Compound, Space group, Case, Theory, γ_surf [J/m^2]
BaCa2In6O12, P-6, (11-20) surface, DFT (r2SCAN), 1.16